Simulation summary

Cu in No. 225, tin as a solute on the (111) face, unreconstructed, with the B step (close-packed, with a triangular microfacet), on the vicinal (332) surface with terraces 11.7 Å wide, one Sn per 7.6 Å of step, with Sn in place of a step-edge Cu atom by DFT (PBEsol) (remark: converged only to about 0.04 eV) → work-function shift Δφ with respect to the clean surface 0.01 eV